r²SCAN predicts that Si segregant at the coincidence interface between Ir(111) and β-Si3N4(0001) (lowest-energy site, one solute atom per 1.60 nm², 25:3 surface unit cell match, twist angle 30°, Si3N4 strain 3.2% and 3.2%) (remark: an idealized interface, with no sites tried inside the Si3N4) has a solute-to-nearest-N distance for the Si solute of 1.76 Å, a QTAIM charge of the Si solute of 1.66 e and a V_Vor(Si solute) of 14.8 Å3.
HSE06 gives polar orthorhombic Hf0.5Zr0.5O2 (space group 29) with cation-site Sm at 12.5% and compensating O vacancies on 3.12% of the O sublattice (stress-free, Hf14Zr14Sm4O62 SQS supercell, one configuration) (remark: not checked against measurements; the polar phase is strongly distorted) an average high-frequency dielectric constant ε_∞ of 4.45.
r²SCAN on r²SCAN+rVV10 geometries gives a free-standing (001) film of 2 cation layers cut from polar orthorhombic (Pca21) Hf0.5Zr0.5O2 (polar axis c, Hf and Zr in alternate planes, with 1 × (F⁻ added on the positive face and O replaced by F on the negative face) per 26 Å² cell) (remark: not checked against measurements; it may have no barrier to the lower form; only metastable) a surface energy σ (mean of both faces, relative to the crystal and free HF and H2O at 0 K) of 0.93 J/m², an excess energy over the bulk monoclinic (P21/c) polymorph and free HF and H2O molecules at 0 K of 823.4 meV per cation and a vacuum level (VL) offset of the +P face with respect to the −P face of 0.03 eV.
LAK predicts that F on O's site in a stack of orthorhombic Hf0.5Zr0.5O2 between W(001) electrodes with 6.0 more O per nm² (interface 1, 2.4 Å from the electrode's outermost plane, site bonded to 1 W and 2 Zr, 7.5×10¹³ /cm²) (remark: one site in one model; far spins add noise; not checked against measurements) has a ΔE_f at the gate-electrode Fermi level, F2 and O2 molecules as references of -0.32 eV.